Computed values

With BEEF-vdW, we obtain for a HfTi2GeO8(010) slab in Immm, no. 71 (9.7 Å film) (remark: doubtful: it includes the strain energy of another functional's geometry) a surface energy of 1.02 J/m2.
Calculations on the (11-20) surface of Ti4RuAlN2 in P-6m2 (4.4 Å film) with hybrid DFT (HSE06) (remark: doubtful: it includes the strain energy of another functional's geometry) yield a surface energy of 2.47 J/m2.
Calculations on a Sb6S2Te7(100) slab in C2/m, no. 12 (8.3 Å film) with GAM (remark: doubtful: it includes the strain energy of another functional's geometry) yield a surface energy of -0.04 J/m2.
With hybrid DFT (HSE06), we obtain for an YIrSi(010) slab in Pnma, no. 62 (8.4 Å film) (remark: doubtful: it includes the strain energy of another functional's geometry) a surface energy of 1.84 J/m2.
With rMS-RPBEl, we obtain for a MgCd2Te3(010) slab in Cc, no. 9 (20.6 Å film) (remark: doubtful: it includes the strain energy of another functional's geometry) a surface energy of 0.21 J/m2.
With DFT-LDA, we obtain for the (001) surface of InGa2AlO6 in C2/c (7.8 Å film) (remark: doubtful: it includes the strain energy of another functional's geometry) a surface energy of 1.53 J/m2.
With PBEsol+SOC, we obtain for a Mn3Ir(111) slab in Pm-3m, no. 221 (8.2 Å film) (remark: doubtful) a surface energy of 2.65 J/m2.
Calculations on a LiGaO2(110) slab in I-42d, no. 122 (7.9 Å film) with r2SCAN+D3(BJ)-ATM yield a surface energy of 1.58 J/m2.
With DFT (r2SCAN), we obtain for a Mg2CoSn(11-20) slab in P63/mmc, no. 194 (8.8 Å film) a surface energy of 1.17 J/m2.
Calculations on the (100) surface of Zr3TaN2 in Cmcm (11.4 Å film) with SevenNet-0 (machine-learned potential) yield a surface energy of 1.72 J/m2.
Calculations on a Mg2LaZn2(100) slab in I4/mmm, no. 139 (8.6 Å film) with hybrid DFT (HSE06) (remark: doubtful: it includes the strain energy of another functional's geometry) yield a surface energy of 0.94 J/m2.
With DFT-LDA, we obtain for the (100) surface of Co2NiAl in I-4m2 (3.6 Å film) a surface energy of 2.67 J/m2.
With hybrid DFT (HSE06), we obtain for a Hf2ZrCoCu2Al3(010) slab in Amm2, no. 38 (22.3 Å film) (remark: doubtful: it includes the strain energy of another functional's geometry) a surface energy of 2.05 J/m2.
With hybrid DFT (HSE06), we obtain for a Ti3NSe(110) slab in Cmcm, no. 63 (12.2 Å film) (remark: doubtful: it includes the strain energy of another functional's geometry) a surface energy of 1.63 J/m2.
Calculations on a Sc5Ir4Ga(110) slab in P4/mmm, no. 123 (6.8 Å film) with r2SCAN+SOC (remark: doubtful: it includes the strain energy of another functional's geometry) yield a surface energy of 1.78 J/m2.
With DFT (r2SCAN), we obtain for the (101) surface of V8W in I4/mmm (8.5 Å film) a surface energy of 2.86 J/m2.
Calculations on the (110) surface of Ca5PdAu4 in P4/mmm (10.0 Å film) with PET-OMAD-S (machine-learned potential) yield a surface energy of 0.62 J/m2.
Calculations on the (110) surface of VNi in P4/mmm (7.0 Å film) with hybrid DFT (HSE06) (remark: doubtful: it includes the strain energy of another functional's geometry) yield a surface energy of 2.88 J/m2.
With PBEsol+D3(BJ), we obtain for a HgZn4S4Se(100) slab in Imm2, no. 44 (7.8 Å film) (remark: doubtful: it includes the strain energy of another functional's geometry) a surface energy of 0.77 J/m2.
Calculations on a CsCaMnCl6(100) slab in C2, no. 5 (3.5 Å film) with HSE12 (remark: doubtful: it includes the strain energy of another functional's geometry) yield a surface energy of 0.15 J/m2.
Calculations on a pyrite-type FeTe2(001) slab (9.3 Å film) with DFT (r2SCAN) yield a surface energy of 0.75 J/m2.
With HISS, we obtain for a CuBiO3(100) slab in Pnma, no. 62 (6.6 Å film) (remark: doubtful: it includes the strain energy of another functional's geometry) a surface energy of 0.32 J/m2.
Calculations on a RbK4F5(110) slab in C2/m, no. 12 (10.8 Å film) with DFT-LDA (remark: doubtful: it includes the strain energy of another functional's geometry) yield a surface energy of 0.55 J/m2.
With rMS-RPBEl, we obtain for a FePd2Au(110) slab in P4/mmm, no. 123 (5.9 Å film) (remark: doubtful: it includes the strain energy of another functional's geometry) a surface energy of 1.51 J/m2.
Calculations on a ZnVO3(001) slab in P-1, no. 2 (5.0 Å film) with MS1 (remark: doubtful: it includes the strain energy of another functional's geometry) yield a surface energy of 0.49 J/m2.
With WC, we obtain for a Pd5Au(100) slab in Cmmm, no. 65 (7.8 Å film) (remark: doubtful: it includes the strain energy of another functional's geometry) a surface energy of 1.90 J/m2.
Calculations on an Y3RhGa3Sn2(10-10) slab in P-62m, no. 189 (12.4 Å film) with PET-MAD-S 1.6 (machine-learned potential) yield a surface energy of 1.01 J/m2.
Calculations on a CoNiGe2(010) slab in Pmn21, no. 31 (10.6 Å film) with DFT (PBEsol) yield a surface energy of 2.44 J/m2.
With hybrid DFT (HSE06), we obtain for a Ta4Rh5In(101) slab in P4/mmm, no. 123 (8.5 Å film) (remark: doubtful: it includes the strain energy of another functional's geometry) a surface energy of 2.57 J/m2.
With OFR2, we obtain for a LaYCrN4(100) slab in P21/m, no. 11 (10.5 Å film) (remark: doubtful: it includes the strain energy of another functional's geometry) a surface energy of 1.30 J/m2.
Calculations on the (11-20) surface of NiAuSnBi in P3m1 (4.2 Å film) with DFT (r2SCAN) yield a surface energy of 0.62 J/m2.
With CHGNet 0.3.0 (machine-learned potential), we obtain for the (11-20) surface of La2NiZnO6 in R-3 (8.2 Å film) a surface energy of 0.66 J/m2.